Simulation summary

[r2SCAN+rVV10] CoSi(110)–Cu(001) interface: work of separation W_sep = 3.18 J m⁻², adhesion energy Wad (capped at twice the metal's surface energy) = 3.18 J m⁻², Young's contact angle = 55 deg, interlayer distance at the interface = 1.47 Å
[r2SCAN+rVV10] cubic TbNiSb(110) on top of tetragonal ZnSiAs2(110): work of separation W_sep = 1.46 J m⁻², shortest interatomic distance across the interface = 2.19 Å, interface dipole (ID) = -1.21 eV
[r2SCAN+rVV10] cubic ZnS(110) on top of orthorhombic YF3(010): work of separation W_sep = 0.31 J m⁻², shortest interatomic distance across the interface = 2.09 Å, interface dipole (ID) = 0.04 eV
[r2SCAN+rVV10] BeO(10−10)–Pd(111) interface (remark: this method failed a lab check: a work of adhesion's change between two substrates): work of separation W_sep = 0.90 J m⁻², adhesion energy Wad (capped at twice the metal's surface energy) = 0.90 J m⁻², Young's contact angle = 122 deg